{"compound": "Ca2WN2", "space_group": "No. 12", "system": "+3% (100) biaxial strain", "method": "DFT-PBE", "density of states within about 0.2 eV of the Fermi level [states/eV per atom]": 0.428, "energy relative to the unstrained cell [meV/atom]": 14.43, "mean in-plane stress, positive in tension [GPa]": 4.426}
{"compound": "AgHgO", "space_group": "No. 123", "method": "DFT-PBEsol", "density of states within about 0.2 eV of the Fermi level [states/eV per atom]": 0.400, "mean Fermi velocity [10⁵ m/s]": 5.322, "elastic constant C11 [GPa]": 101.1, "elastic constant C12 [GPa]": 88.27, "elastic constant C13 [GPa]": 65.14, "elastic constant C33 [GPa]": 205.7}